Task: estimate the PBE+U result for VBaSi₂O₇ [Cmcm].
Answer: formation energy per atom -3.14 eV per atom

Task: estimate the PBEsol result for GaAl₂NP₂ [P3m1].
Answer: formation energy per atom -0.42 eV per atom

Q: What does PET-MAD-S 1.6 (machine-learned potential) give for HfTaV₄ intermetallic [R3̄m]?
A: The formation energy per atom is -0.03 eV per atom.

Q: What does PET-OMat-S (machine-learned potential) give for iron cobalt boride (FeCoB₂) [I4̄m2]?
A: The formation energy per atom is -0.37 eV per atom.